DFT results

Task: estimate the r2SCAN with a full core hole result for an O atom (neighbours Zn at 1.88 Å (which has 4 O), Zn at 1.91 Å (4 O), Zn at 1.93 Å (4 O); 2.98 Å from the defect) at an O vacancy (charge 0; the missing O was bonded to 2 In, 1 Ga and 1 Zn; nearest metals In at 2.3 Å, In at 2.4 Å, Zn at 2.5 Å, Ga at 3.0 Å and Zn at 3.2 Å) in a-In–Ga–Zn–O with cation ratio In:Ga:Zn = 2:1:3 (remark: such values missed their lab check; a learned potential made the glass).
Answer: shift of the onset of the O K-edge absorption (relative to the same atom without the defect) -0.44 eV and shift of the centroid of the O K-edge absorption (relative to the same atom without the defect) -0.05 eV

Q: What does DFT-r2SCAN give for Zn-site-doped ZnO (P63mc, [Ge]/([Ge]+[Zn]) = 6.25%, N_Ge = 2.6×10²¹ cm⁻³) (dopants neutral and periodically arranged, cell fixed at undoped r2SCAN, Wyckoff site symmetry m, no SOC) (remark: not checked against measurements; the conduction band edge is ill-defined)?
A: The shift on doping of the lowest level into which the conduction band edge splits is -1.034 eV, the spectral weight of the lowest level into which the conduction band edge splits is 28 %, the shift on doping of the second-lowest level into which the conduction band edge splits is 0.915 eV and the spectral weight of the second-lowest level into which the conduction band edge splits is 54 %.

Task: estimate the r2SCAN on HSE06 geometries result for V_Ga-Te_As in zinc-blende GaAs (charge 0, spin 1, about C3v symmetry, nucleus: Ga with 4 As at 2.45 to 2.48 Å, 2.46 Å from the atom with the most spin, mean of 6 alike) (remark: the ground state is unsure; probably depends on the cell's size; the isotropic part lacks core polarization; in a test radical the isotropic part was over 25% off the all-electron value).
Answer: isotropic ⁶⁹Ga hyperfine coupling a -8.04 MHz and axial ⁶⁹Ga hyperfine coupling b (A∥ = a + 2b) 3.68 MHz

Q: What does r2SCAN with a full core hole give for an O atom (neighbours In at 2.14 Å (which has 6 O), In at 2.14 Å (6 O), In at 2.16 Å (6 O), In at 2.26 Å (6 O)) in a-InZnO (In:Zn = 2:1) (melt-quench model no. 8, without defects, 1 eV smearing, energy calibration from the experimental ZnO peak position) (remark: such values missed their lab check; a learned potential made the glass)?
A: The onset of the O K-edge absorption (where the cross-section reaches 0.25 Mb) is 531.65 eV, the centroid of the O K-edge absorption (over 528 to 548 eV) is 538.25 eV, the peak energy of the O K-edge absorption (1st of 2 peaks) is 533.4 eV and the peak energy of the O K-edge absorption (2nd of 2 peaks) is 539.0 eV.